With r²SCAN, we obtain for the Tl3Ta/amorphous HfO2 interface (remark: a learned potential made the glass) a work function of the separated electrode of 3.659 eV and an unrelaxed W_ad of 0.700 J m-2. With r²SCAN, we obtain for the Hf3Sc/amorphous Al2O3 interface (remark: a learned potential made the glass) a work function of the separated electrode of 3.220 eV and an unrelaxed W_ad of 4.502 J m-2. Calculations on crystalline Pt3Ta on amorphous ZrO2 with 2 O/nm² between them with r²SCAN (remark: a learned potential made the glass) yield a work function of the separated electrode of 5.654 eV and an unrelaxed W_ad of 3.390 J m-2. With r²SCAN, we obtain for the PtV/amorphous HfSiO4 interface (remark: a learned potential made the glass) a work function of the separated electrode of 4.348 eV and an unrelaxed W_ad of 1.391 J m-2. Calculations on the crystalline Mo3TaN4/amorphous Al2O3 interface with r²SCAN (remark: a learned potential made the glass) yield a work function of the separated electrode of 3.559 eV and an unrelaxed W_ad of 1.528 J m-2. Calculations on the largely disordered Pt3Lu/amorphous Al2O3 interface, with 2 O/nm² at the interface with r²SCAN (remark: a learned potential made the glass) yield a work function of the separated electrode of 3.792 eV and an unrelaxed W_ad of 2.997 J m-2. Calculations on the crystalline IrZn/amorphous Al2O3 interface, with 4.5 O/nm² at the interface with r²SCAN (remark: a learned potential made the glass) yield a work function of the separated electrode of 5.383 eV and an unrelaxed W_ad of 1.954 J m-2. With r²SCAN, we obtain for the HfIr/amorphous ZrO2 interface (remark: a learned potential made the glass) a work function of the separated electrode of 3.584 eV and an unrelaxed W_ad of 3.782 J m-2. With r²SCAN, we obtain for the largely disordered Pb/amorphous ZrO2 interface, with 4.5 O/nm² at the interface (remark: a learned potential made the glass) a work function of the separated electrode of 4.909 eV. Calculations on the Sc/amorphous ZrO2 interface with r²SCAN (remark: a learned potential made the glass) yield a work function of the separated electrode of 3.192 eV and an unrelaxed W_ad of 5.101 J m-2. With r²SCAN, we obtain for the largely disordered LaW/amorphous HfO2 interface, with 4.5 O/nm² at the interface (remark: a learned potential made the glass) a work function of the separated electrode of 2.845 eV. Calculations on the BeZr/amorphous ZrO2 interface with r²SCAN (remark: a learned potential made the glass) yield a work function of the separated electrode of 3.509 eV and an unrelaxed W_ad of 4.050 J m-2. With r²SCAN, we obtain for the crystalline RuTi/amorphous Al2O3 interface, with 2 O/nm² at the interface (remark: a learned potential made the glass) a work function of the separated electrode of 4.203 eV and an unrelaxed W_ad of 3.525 J m-2. With r²SCAN, we obtain for the crystalline ZrAlC2/amorphous HfSiO4 interface (remark: a learned potential made the glass) a work function of the separated electrode of 3.910 eV and an unrelaxed W_ad of 2.303 J m-2. Calculations on the crystalline Ag3W/amorphous HfO2 interface, with 4.5 O/nm² at the interface with r²SCAN (remark: a learned potential made the glass) yield a work function of the separated electrode of 5.770 eV and an unrelaxed W_ad of 3.242 J m-2. Calculations on crystalline Zr3NbC4 on amorphous ZrO2 with 2 O/nm² between them with r²SCAN (remark: a learned potential made the glass) yield a work function of the separated electrode of 4.568 eV and an unrelaxed W_ad of 4.011 J m-2.